DFT results

ReO3Me adsorbed on α-cristobalite SiO2(101) with 4.9 single silanols per nm², undissociated, 0.61 molecules/nm²
functional: RPBE-D3//r2SCAN+rVV10
remark: the same calculation in r2SCAN+rVV10 missed its lab check
E_ads (negative for stable adsorption): -0.58 eV

Si–Si bond scission in Si(GeH₃)(SiH₃)(OH)-SiH₃ (SiGe cluster model) by aqueous F⁻, 3 extra explicit H2O, [etchant] = 1 M, associative pathway
functional: ωB97M-V/SMD//B3LYP-D4
remark: this method missed its lab check
electronic energy of the reactant complex relative to the isolated reactants: -48.6 kJ mol⁻¹
Eel(TS1, Si-F formation) − Eel(separated reactants): -25.8 kJ mol⁻¹
electronic energy of INT1 (adduct) relative to the isolated reactants: -47.6 kJ mol⁻¹
electronic energy of TS2 (Si–Si bond cleavage) relative to separated reactants: -9.0 kJ mol⁻¹
electronic energy of IM2 (bond cleaved, new group attached to the centre) with respect to the isolated reactants: -5.7 kJ mol⁻¹
electronic energy ΔE of the third TS (transfer of H) measured from the isolated reactants: 1.6 kJ mol⁻¹

a free-standing (100) film of 8 cation layers cut from α-PbO2-type (Pbcn) TiO2, indexed on a 4.5 × 5.5 × 4.9 Å cell, bare
functional: r2SCAN+rVV10
remark: not checked against measurements; the k-mesh can miss a band edge
χ (bulk CBM, two-surface average): 5.11 eV

bare (111)-oriented copper surface, surface Cu atom (bonded to H and 9 Cu; level with the adsorbate-free surface's top heavy atom; one of 3 alike) beside reacted SiH3(NiPr2) (split into C6H16NSi (on Cu) and H (on Cu)), areal coverage of 1.14 per square nanometer
functional: r2SCAN ΔSCF on r2SCAN+rVV10 geometries
remark: its lab check passed, but had no case like this; other products may be lower
EB(Cu 2p3/2) (EF = 0, calibrated to one experimental line): 932.69 eV
Cu 2p3/2 CLS relative to the substrate component: -0.11 eV
initial-state contribution to the substrate-referenced copper 2p3/2 binding-energy shift: -0.19 eV
final-state (screening) contribution to the Cu 2p3/2 binding energy shift from the substrate line: 0.08 eV

diamond (C), substitutional copper atom, total spin moment of 2 μB in the -1 charge state and 1 μB in the -2 charge state
functional: DFT-HSE06
remark: such values missed their lab check
emission linewidth at 0 K for hole capture by the -2 charge state: 0.20 eV

monoclinic P21/c HfO₂ doped with 3.12% Te on the cation sites, stress-free, Hf₃₁TeO₆₄ SQS supercell, one configuration
functional: DFT (LDA)
remark: not checked against measurements
relative energy (polar Pca2_1 phase = 0): -50.4 meV per formula unit

hydroxylated α-Al2O3(0001), with 15.3 bridging OH per nm², band of the O-H stretch of OH bonded to two Al (the lower in wavenumber of 2 such; one mode per cell) at the reacting site before the step O-H* + MoCl5 → O-MoCl4* + HCl, 1.4 nm² cell
functional: r2SCAN+rVV10
remark: not checked against measurements
infrared band strength per cell for out-of-plane polarisation: 7.2 km/mol

MgO, chromium in an interstitial position, Δμi = 0 for all elements, relative to the elemental phases
functional: r2SCAN with HSE06 band edges
remark: a lower state may be missing; not checked against measurements
formation energy (EF = Eg/2): 8.42 eV
favoured charge state with the Fermi energy at the middle of the band gap: 2 e

Cl–Hf pair (neutral atoms, isolated), head-on approach along the lowest potential curve found, at the stated c.m. energy
functional: scalar-relativistic PBE0
remark: not checked against measurements; lacks spin-orbit coupling, which matters here
minimum internuclear distance at a collision energy of 1 eV: 1.721 Å
minimum internuclear distance at a collision energy of 3 eV: 1.665 Å
minimum internuclear distance at a collision energy of 10 eV: 1.532 Å
minimum internuclear distance at a collision energy of 30 eV: 1.331 Å
minimum internuclear distance at a collision energy of 100 eV: 1.059 Å

antipolar Pbca-ZrO₂ with 25% of the host cations replaced by cerium, stress-free, Zr₂₄Ce₈O₆₄ SQS supercell, one configuration
functional: DFT-r2SCAN
remark: not checked against measurements
theoretical band-gap energy (counting any defect levels): 2.28 eV

In₂O₃ in the amorphous phase, In atom (bonded to 5 O; 3.07 Å from the defect) at interstitial H (charge -1; as H on metal; nearest metals In at 1.7 Å, In at 2.0 Å, In at 3.0 Å, In at 3.1 Å and In at 3.1 Å)
functional: DFT-r2SCAN
remark: such values missed their lab check, which had only other elements; a learned potential made the glass; usually not the lowest form at this charge; includes a lasting rearrangement of the glass; the sign means little, as η is near 1
¹¹⁵In nuclear quadrupole coupling constant (C_Q): -224 MHz
asymmetry ηQ of the quadrupole coupling tensor: 0.93

H abstraction from adsorbed cyclo[CCH₂CH₂CHCHCHCH₂CH] giving adsorbed cyclo[CCH₂CHCHCHCHCH₂CH] and adsorbed H on Al-terminated θ-CuAl₂(001)
functional: RPBE//rev-vdW-DF2
remark: not checked against measurements
energy of reaction with all species adsorbed separately: 0.42 eV

hydroxylated monoclinic ZrO2(-111), with 4.5 bridging OH per nm², reaction O-H* + BCl3 → O-BCl2* + HCl (first ligand exchange), 1.33 nm² cell
functional: transition-state theory on r2SCAN+rVV10
remark: this method missed its lab check on barriers
lg(k/s⁻¹), adsorbed state → TS, at 100 °C: -2.7
lg(k/s⁻¹), adsorbed state → TS, at 200 °C: 0.5
lg(k/s⁻¹), adsorbed state → TS, at 300 °C: 2.6
lg(k/s⁻¹), adsorbed state → TS, at 400 °C: 4.1

Al3Sc (space group Pm-3m), Ag on Sc's site
functional: DFT-r2SCAN
Ag Bader charge: -0.74 e
atomic magnetic moment of silver: 0.0 μB
defect relaxation volume: 0.3 Å³
shortest silver-aluminum distance: 2.85 Å

orthorhombic CaPtAl (space group Pnma), after r2SCAN structural relaxation, unit cell with b < a < c
functional: LAK
ballistic conductance per unit area across the (111) plane: 0.544 ×10¹⁵ S/m²

reduced-density amorphous InGaZnO₄ (ρ = 4.75 g cm⁻³), O atom (bonded to 2 Ga and 1 Zn; 3.78 Å from the defect) at an O vacancy holding two H (charge +2; as one H on metal and a hydroxyl; the missing O was bonded to 1 In and 3 Zn; nearest metals Zn at 1.9 Å, In at 1.9 Å, Zn at 2.0 Å, Zn at 3.1 Å and Zn at 3.2 Å)
functional: HSE06 on r2SCAN geometries
remark: such values missed their lab check; a learned potential made the glass
¹⁷O quadrupolar coupling constant C_Q: 5.83 MHz